Computed values

## monoclinic SnGe3Si2N8 [#6], Al on the Ge site (site 2 of 3), substituted fraction x = 1/6
PBE results
remark: doubtful: the moment doesn't fit the electron count, so bands are partly filled on this k-mesh
total magnetic moment per cell: 0.510 μB
max. atomic spin moment ms: 0.121 μB

## triclinic YScTa2O8 [#1]
LDA results
remark: doubtful: it includes the strain energy of another functional's geometry
ΔE_mix vs. P21 YTaO4 and P21 ScTaO4: 10.03 meV atom⁻¹